First-principles data

| formula | symmetry | case | method | remark | result |
|---|---|---|---|---|---|
| short-circuited Rh(110)/Pca2_1-Hf0.5Zr0.5O2(001)/Rh(110) heterostructure | - | 8 cation planes thick, ordered alloy, fcc Rh strained to fit the film, abrupt single-domain model, polarization counted from cubic fluorite, polarized from bottom to top, with one O vacancy in the outermost layer at the top interface, one per 79 Å², neutral cell, planes counted from the interface that the polarization points away from | r2SCAN+rVV10 | not checked against measurements | defect-induced band shift relative to the Fermi level in cation plane 7 -0.29 eV; defect-induced band shift relative to the Fermi level in cation plane 8 -0.14 eV |
| Al2NiSc | Cmcm | (110) surface orientation, in-plane transport direction orthogonal to [1-10], no grain boundaries, purely diffuse surface scattering | r2SCAN + a Boltzmann size-effect model | not checked against measurements; its bulk resistivity comes from a calculation that missed its lab check | thin-film resistivity at 295 K (5 nm thick) 53.2 μΩ cm; thin-film resistivity at 295 K (10 nm thick) 40.0 μΩ cm; thin-film resistivity at 295 K (20 nm thick) 32.5 μΩ cm |
| interstitial Cl in amorphous In-Ga-Zn-O with an In:Ga:Zn atomic ratio of 5:1:6 | - | EF at the CBM, referenced to ½Cl2 | DFT-HSE06 | a learned potential made the glass; not checked against measurements | standard deviation over sites of the formation energy (charge -1) 0.39 eV |
| perovskite-type CaTiO3 in which zirconium replaces 3 of the titanium atoms in 8 formula units | - | P1, one SQS, σij = 0, pseudocubic frame with a ≤ b ≤ c | r2SCAN+rVV10 | not checked against measurements; includes local shifts around the defects | mean polar displacement of Ti along a 0.059 Å; mean polar displacement of Ti along b 0.022 Å; mean polar displacement of Ti along c 0.041 Å |